Simulation summary

compound & space group & functional & result \\
\hline
Tl2CuAsO4 & P21 & r2SCAN shifted to the HSE06 gap & long-wavelength refractive index 2.13; ion-clamped dielectric constant 4.54; n at 589 nm 2.23; long-wavelength Δn 0.066; birefringence (λ = 589 nm) 0.096; reciprocal dispersive power 15 \\
C₆H₈CaO₇ & C2/m & r2SCAN+rVV10 & valence-band hole effective mass at an angle of 2° to c 2.7 m_e \\
Ag4Ni3Sb2O10 & C2/m & r2SCAN+U & magnitude of the Ni spin magnetic moment with spin-orbit coupling 1.69 μB \\
La₂Pd₂Y & P4/mbm & r2SCAN meta-GGA & electronic DOS at the Fermi energy 0.98 per eV per atom \\
Co2In2Ga & Immm & r2SCAN meta-GGA & average Co Bader charge -0.41 e; average In Bader charge 0.39 e; average Ga Bader charge 0.03 e \\
SrMo2O4(PO4)2 & P21/c & r2SCAN meta-GGA & energy offset between the first and second valence bands 0.00 eV \\
CuHgI₆Tl₂ & C2/m & r2SCAN+rVV10 & E_f -0.40 eV atom⁻¹ \\
GaLa₃Se₇Zn & P6₃ & r2SCAN+rVV10 & band center ε_4s − E_VBM of occupied Ga states -7.21 eV; per-atom electron population of the occupied Ga(4p) states 1.8; per-atom electron population of the occupied Se(4p) states 4.7; band center ε_4p − E_VBM of occupied Se states -2.14 eV \\
Gd2OSeF2 & P63/m & r2SCAN meta-GGA & E_f -3.67 eV atom⁻¹ \\
AsCaRh & P2₁3 & r2SCAN meta-GGA & average Ca Bader charge 1.43 e; average Rh Bader charge -0.81 e; average As Bader charge -0.62 e \\
EuSn & Cmcm & r2SCAN meta-GGA & site-projected magnetic moment of Eu 6.90 μB; site-projected magnetic moment of Sn -0.04 μB \\
Ba₂LaO₆W & C2/m & r2SCAN+U & bulk-to-shear modulus ratio 3.10; vl 5.10 km/s; transverse speed of sound 2.42 km/s; average elastic wave velocity vm 2.73 km/s; θD 322 K; minimum lattice thermal conductivity 0.87 W/(m K) \\
AgO₂Rb & Cmcm & r2SCAN meta-GGA & distance to the convex hull 0.0 meV per atom; energy of cohesion 3.08 eV atom⁻¹; density ρ 4.42 g/cm^3 \\
C13H11NO3S & P-1 & r2SCAN+rVV10 & average volume of carbon atoms by Bader partitioning 10.5 Å^3; average volume of hydrogen atoms by Bader partitioning 6.0 Å^3; average volume of oxygen atoms by Bader partitioning 17.8 Å^3; average volume of nitrogen atoms by Bader partitioning 14.0 Å^3; average volume of sulfur atoms by Bader partitioning 5.6 Å^3 \\
TlNpSn2Cl8 & P-1 & r2SCAN+rVV10 shifted to the HSE06 gap & index of refraction at 32° to the a-axis for a wavelength of 589 nm 1.94; refractive index at 589 nm for light polarized at 41° to b 1.97; refractive index n for 589 nm light polarised at 24° to the c axis 2.02 \\
La₂Si₃Zn₅ & P4mm & r2SCAN meta-GGA & La 5d partial density of states at the Fermi level per eV per La atom 0.39; La 4f partial density of states at the Fermi level per eV per La atom 0.091; Zn 3d partial density of states at the Fermi level per eV per Zn atom 0.006; Si 3p partial density of states at the Fermi level per eV per Si atom 0.092 \\